DFT results

Task: estimate the GGA-PBEsol result for PtAs2 (C2/c, #15).
Answer: density 9.749 g/cm³, mean distance to the nearest neighbour 2.420 Å, lattice constant a 7.193 Å, lattice constant b 6.175 Å, lattice constant c 6.164 Å and β of the conventional cell 120.9 °
In the lab, PtAs2 (sperrylite, Pa-3) shows a density of 10.58 g/cm³ (natural crystal).